Calculated properties

compound; symmetry; system; theory; remark; result
wurtzite AlN; P63mc; B on Al's site next to S on N's site, charge 0, spin 1/2, about Cs symmetry, nucleus: N with 1 B at 1.60 Å and 3 Al at 1.90 to 1.93 Å, 1.6 Å from the atom with the most spin, mean of 2 alike; PBEsol on HSE06 geometries; this charge is never the stable one; "a_iso(¹⁴N) 15.5 MHz; nitrogen-14 anisotropic hyperfine parameter (A∥ − a)/2 1.52 MHz; ¹⁴N NQCC 1.53 MHz; ∫(ρ↑ − ρ↓) dV over the atom's Voronoi cell 0.042 electrons"
h-BN; No. 194; complex of substitutional Al on the B site and antisite N on the B sublattice, at the measured lattice, charge -1, spin 1/2, about C1 symmetry, nucleus: N with 2 B at 1.41 to 1.42 Å and 1 Al at 1.80 Å, 3.6 Å from the atom with the most spin; DFT-HSE06; "this charge is never the stable one; a lower, rearranged state exists"; "a_iso(¹⁴N) 3.74 MHz; nitrogen-14 anisotropic hyperfine parameter (A∥ − a)/2 0.52 MHz; ¹⁴N NQCC -1.76 MHz; η_EFG 0.13; ∫(ρ↑ − ρ↓) dV over the atom's Voronoi cell 0.009 electrons; s-orbital spin population in the atom's PAW sphere 0.001 electrons"
GaN (gallium nitride); -; complex of substitutional Ge on the Ga site and substitutional Li on the Ga site, charge +1, spin 1, about C1 symmetry, nucleus: N with 3 Ga at 1.95 to 1.96 Å and 1 Li at 2.22 Å, 3.54 Å from the atom with the most spin; DFT-HSE06; -; "a_iso(¹⁴N) 12.6 MHz; nitrogen-14 anisotropic hyperfine parameter (A∥ − a)/2 17.7 MHz; ¹⁴N NQCC 4.44 MHz; η_EFG 0.03; ∫(ρ↑ − ρ↓) dV over the atom's Voronoi cell 0.765 electrons; s-orbital spin population in the atom's PAW sphere 0.019 electrons"
β-Si3N4; -; Rh interstitial defect, charge +2, spin 1/2, about Ci symmetry, nucleus: N with 3 Si at 1.78 to 1.80 Å and 1 Rh at 2.29 Å, 2.29 Å from the atom with the most spin, mean of 2 alike, the higher in isotropic coupling's size of 2 such; r2SCAN on HSE06 geometries; in a test radical the isotropic part was over 25% off the all-electron value; "a_iso(¹⁴N) 3.22 MHz; nitrogen-14 anisotropic hyperfine parameter (A∥ − a)/2 0.43 MHz"
4H-SiC; P63mc; Cl on C's site next to N on C's site, 4H polytype, charge -1, spin 1/2, on the hexagonal site of C and the hexagonal site of C, about C1 symmetry, nucleus: N with 3 Si at 1.75 to 1.78 Å, part of the defect, 3.54 Å from the atom with the most spin; DFT-HSE06; -; "a_iso(¹⁴N) 1.25 MHz; nitrogen-14 anisotropic hyperfine parameter (A∥ − a)/2 0.08 MHz; ¹⁴N NQCC -2.18 MHz; η_EFG 0.16; ∫(ρ↑ − ρ↓) dV over the atom's Voronoi cell 0.003 electrons; l = 1 component of the spin population in the atom's PAW sphere 0.001 electrons"